First-principles data

## OH-covered amorphous HfO2 (6.7 nm⁻²), etch step HF(g) → F (on 1 Hf) + H (on 1 O) (HF splitting its H-F bond, starting over Hf and O), 1.19 nm² slab cell
RPBE//r2SCAN+rVV10 results
remark: not checked against measurements; one patch of a glass that a learned potential made
forward activation barrier starting from the adsorbed reactant: 0.46 eV
transition-state energy vs. reactants at infinite separation: -0.09 eV
reverse barrier: 0.23 eV

## amorphous SiO2 with 4.1×10¹⁴ OH/cm², reaction O-H* + Hf(NEtMe)4 → O-Hf(NEtMe)3* + HNEtMe (Hf(NEtMe)4 = tetrakis(ethylmethylamido)hafnium) at a full inhibitor layer of trimethoxy(propyl)silane (bound by Si(nPr)(OMe)3 + H* → SiC5H13O2* + CH4O; 2.8 per nm²), less one molecule per cell,, in-plane cell area 1.45 nm²
optB88-vdW//r2SCAN+rVV10 results
remark: not checked against measurements; crowded by its periodic images; from a constrained structure, not a true saddle; one patch of a glass that a learned potential made; the slab has a lower form
ETS − EIS, with the adsorbed state as initial state (IS): 0.17 eV

## amorphous Al2O3 with 7.2 OH per nm², reaction BuPO3H2 → O2P(OH)Bu* + H* (by O-H scission; BuPO3H2 = butylphosphonic acid), 1.11 nm² cell
r2SCAN+rVV10 results
remark: this method missed its lab check on barriers; one patch of a glass that a learned potential made; other bonds change too; the slab has a lower form
ETS − EIS, with the adsorbed state as initial state (IS): 0.83 eV
ETS − E(separated reactants): -1.78 eV

## bare Ir(111), reaction Pt(MeCp)Me3 → C9H15Pt* + H* (dissociative adsorption), 1.02 nm² cell
r2SCAN+rVV10 results
remark: this method missed its lab check on barriers
surface reaction barrier from the adsorbed reactant, E_act: 0.53 eV
saddle-point energy relative to the separated reactants: -0.80 eV
reverse barrier: 1.03 eV
overall barrier height, largest energy difference between any state and a later, higher one: 0.53 eV

## Si(100)-(2×1):H with one H per dimer atom, reaction MoO2Cl2 → MoOCl2* + O*, in-plane cell area 1.18 nm²
rev-vdW-DF2//r2SCAN+rVV10 results
remark: r2SCAN+rVV10 missed its lab check on barriers; a lower, reacted state exists; a spin crossing wasn't calculated; a structure isn't fully relaxed; the path was followed in a higher electronic state
ETS − EIS, with the adsorbed state as initial state (IS): 1.09 eV

## native copper oxide modeled as Cu2O(100) with 5.6 bridging OH nm⁻², reaction BuPO3H2 → O2P(OH)Bu* + H* (by O-H scission; BuPO3H2 = butylphosphonic acid), in-plane cell area 1.43 nm²
r2SCAN+rVV10 results
remark: this method missed its lab check on barriers; a lower path may exist
ETS − EIS, with the adsorbed state as initial state (IS): 0.60 eV
ETS − E(separated reactants): -1.06 eV

## otherwise clean GaAs(110), reaction CH3* + H* → CH4(g) (recombinative desorption) at two top atoms that surface each other across a trough (Ga-CH3 and As-H), 1.35 nm² cell
HSE06-D3(BJ)//r2SCAN+rVV10 results
remark: r2SCAN+rVV10 missed its lab check on barriers
barrier height: 1.17 eV
reverse barrier from the adsorbed products: 1.93 eV

## clean TiSi2(001) with the C54 structure, reaction [C6H6N]* + MoCl5 → Cl* + [C6H6N]MoCl4 at a full inhibitor layer of aniline (bound by aniline → C6H6N* + H*; 4.5 per nm²), in-plane cell area 1.57 nm²
rev-vdW-DF2//r2SCAN+rVV10 results
remark: not checked against measurements; from a constrained structure, not a true saddle; the adsorbed precursor is ionized, so this holds only at about one per cell; the slab has a lower form
ETS − EIS, with the adsorbed state as initial state (IS): 2.05 eV